First-principles data

Task: estimate the r2SCAN+U+rVV10 result for K2MoBrCl6 [P1].
Answer: magnetic moment 0.10 μB/atom

Q: What does r²SCAN give for CrPd3Pt4 [I4/mmm]?
A: The magnetic moment is 0.48 μB/atom.